Formula, Space group, System, Theory, Remark, Atomic p spin population ρ_p (PAW sphere) [electrons]
m-HfO₂, -, "gold-on-hafnium substitution (Au_Hf), charge +2, spin 1/2, about C1 symmetry, nucleus: O with 1 Au at 2.07 Å and 3 Hf at 2.23 to 2.54 Å, 2.55 Å from the atom with the most spin", HSE, -, 0.050
InGaZnO₄, P2/m, "tin-on-indium substitution next to a zinc vacancy (Sn_In–V_Zn), Ga and Zn ordered in rows, charge 0, spin 1/2, on the In site with 6 O at a mean 2.19 Å, about C1 symmetry, nucleus: O with 2 Ga at 1.87 to 2.17 Å and 2 Zn at 2.00 to 2.02 Å, 2.53 Å from the atom with the most spin", HSE, this charge is never the stable one, 0.070
HfZrO₄, Pc, "carbon-on-oxygen substitution (C_O), polar orthorhombic phase, Hf and Zr in alternate (001) planes, charge -1, spin 1/2, on the O site with 2 Hf and 2 Zr at a mean 2.19 Å, about C1 symmetry, nucleus: O with 2 Zr at 2.02 to 2.16 Å and 1 Hf at 2.15 Å, 2.84 Å from the atom with the most spin", HSE, this charge is never the stable one, 0.012
wurtzite AlN, P63mc, "As on Al's site, charge +1, spin 1/2, about Cs symmetry, nucleus: N with 3 Al at 1.88 to 1.91 Å and 1 As at 2.04 Å, with the most spin", HSE, this charge is never the stable one, 0.171
zircon-type HfSiO₄, -, "oxygen vacancy (V_O), charge -3, spin 1/2, about Cs symmetry, nucleus: O with 1 Si at 1.62 Å and 2 Hf at 2.16 to 2.17 Å, 3.69 Å from the atom with the most spin, mean of 2 alike", HSE, the state is in doubt, 0.010
rutile GeO₂, -, "germanium vacancy (V_Ge), charge -3, spin 1/2, about C1 symmetry, nucleus: O with 2 Ge at 1.91 to 1.92 Å, with the most spin", HSE, -, 0.715
beta-Ga₂O₃, C2/m, "phosphorus-on-oxygen substitution (P_O), charge 0, spin 1/2, on the O site with 3 Ga at a mean 1.91 Å, about Cs symmetry, nucleus: O with 3 Ga at 1.84 to 1.96 Å, 3.16 Å from the atom with the most spin, mean of 2 alike", HSE, this charge is never the stable one, 0.018
bixbyite Y₂O₃, -, "oxygen self-interstitial (Oᵢ), charge -1, spin 1/2, about C1 symmetry, nucleus: O with 4 Y at 2.26 to 2.46 Å and 1 O at 2.29 Å, part of the defect and with the most spin", HSE, this charge is never the stable one, 0.556
β-Si₃N₄, -, "platinum-on-silicon substitution (Pt_Si), charge -1, spin 1/2, about C1 symmetry, nucleus: N with 2 Si at 1.66 to 1.67 Å and 1 Pt at 1.97 Å, 1.97 Å from the atom with the most spin", HSE, -, 0.031
ZnO, -, "nitrogen-on-oxygen substitution next to a zinc self-interstitial (N_O–Znᵢ), charge +2, spin 1/2, about C1 symmetry, nucleus: N with 5 Zn at 1.97 to 2.20 Å, part of the defect and with the most spin", HSE, -, 0.476
low quartz (SiO₂), -, "aluminum-on-silicon substitution next to a boron-on-silicon substitution (Al_Si–B_Si), charge -1, spin 1/2, about C1 symmetry, nucleus: O with 1 B at 1.53 Å and 1 Al at 1.84 Å, with the most spin", HSE, "HSE06, which gave the structure, may spread the hole too far", 0.679
bixbyite In₂O₃, Ia3̄, "nitrogen-on-oxygen substitution next to a nitrogen-on-oxygen substitution (N_O–N_O), charge +3, spin 1/2, about C1 symmetry, nucleus: N with 1 N at 1.18 Å and 2 In at 2.34 to 2.45 Å, part of the defect, 1.18 Å from the atom with the most spin", HSE, -, 0.257
GaN, -, "lithium-on-gallium substitution (Li_Ga), charge -1, spin 1/2, about C3v symmetry, nucleus: Li with 3 N at 1.96 Å, part of the defect, 2.45 Å from the atom with the most spin", HSE, -, 0.001
monoclinic ZrO₂, -, "carbon-on-oxygen substitution (C_O), charge -1, spin 1/2, on the O site with 4 Zr at a mean 2.21 Å, about C1 symmetry, nucleus: O with 4 Zr at 2.14 to 2.28 Å, 2.68 Å from the atom with the most spin", HSE, this charge is never the stable one, 0.019
alpha-Al₂O₃, R3̄c, "carbon-on-oxygen substitution (C_O), charge +3, spin 1/2, about C1 symmetry, nucleus: O with 4 Al at 1.85 to 2.00 Å, 2.51 Å from the atom with the most spin", HSE, -, 0.030
rutile TiO₂, -, "aluminum-on-titanium substitution (Al_Ti), charge 0, spin 1/2, about C1 symmetry, nucleus: O with 2 Ti at 1.89 to 1.98 Å and 1 Al at 1.94 Å, 2.69 Å from the atom with the most spin", HSE, -, 0.023
MgO, -, "phosphorus-on-oxygen substitution (P_O), charge +2, spin 1/2, about C2 symmetry, nucleus: O with 6 Mg at 2.07 to 2.14 Å, 3.24 Å from the atom with the most spin, mean of 2 alike", HSE, this charge is never the stable one, 0.011